When YGe$_5$ [#65] is calculated with DFT-r2SCAN, the formation energy is -0.15 eV per atom.